Calculated properties

Within MACE-MPA-0 (machine-learned potential), Zr6AlGaN2 in Amm2 is found to have an average volume per atom of 17.2 A^3/atom. A (1 0 0) slab of La3Cu2Zn7 in C2/m (4.4 Å thick) was studied in DFT (LDA) (remark: doubtful: it includes the strain energy of another functional's geometry), where its specific surface energy equals 1.17 J/m². The point defect Va_Si^0 (3-fold site) in YAlSi2 in P-3m1 (32-atom simulation cell, with respect to the elemental phases) was studied in DFT-HSE06 (remark: doubtful: it includes the strain energy of another functional's geometry), where its defect formation enthalpy ΔHf equals -0.31 eV. I substituting for Te in a sheet of GeTiTe3 (1 in 24) was studied in DFT (LDA) (remark: doubtful), where its electron work function equals 4.71 eV. Within DFT-PBEsol, Mg3Pb4Se7 in C2/m (remark: without LO-TO splitting) is found to have a top zone-centre optical mode of 255 cm-1. ZrTaV2Ge2 in P4mm was studied in DFT-r2SCAN, where its mean density of states in a window of roughly ±0.4 eV centred on EF equals 0.446 states/eV per atom. Within HISS+SOC, a (1 1 0) slab of RbAg3Te2 in C2/m (13.0 Å thick) is found to have an electron affinity χ of 2.88 eV. Within DFT-PBEsol, the point defect Au_Al in NiAl2O4 in I4_1/amd (sublattice concentration 1/8) is found to have a lattice constant a of 5.714 Å, a cell length c of 8.327 Å, a doped-site bond distance d_avg, averaged over the 6 nearest neighbours of 2.185 Å and a ΔV_atom/V_atom of 3.345 %. Within r²SCAN-L, SrScAgTe3 in P2_1/m is found to have a hole effective mass mh* harmonically averaged over directions of 0.397 m₀. A 2D sheet of InSbO3 in R-3 (number of layers: 1) was studied in MS0, where its CBM effective mass equals 0.75 m₀. Within DFT-PBEsol, Sc substituting for Hf in HfCrAl4 in Pmma (12.5% Sc) is found to have a lattice constant a of 7.608 Å, a unit cell dimension b of 3.921 Å, a cell length c of 6.563 Å, a doped-site bond distance d_avg, averaged over the 13 nearest neighbours of 3.071 Å and a ΔV_atom/V_atom of 0.379 %. Within DFT-HSE06, a (11-20) slab of In2Ga2N3As in P3m1 (8.9 Å thick) is found to have an ionisation energy of 4.97 eV.